Crystal, Symmetry, System, Method, Formation energy [eV]
Pt3IrBa2Ge4, #115, "neutral Ba self-interstitial (Ba_{i}), 30-atom supercell, referenced to the pure elements", r²SCAN, 3.48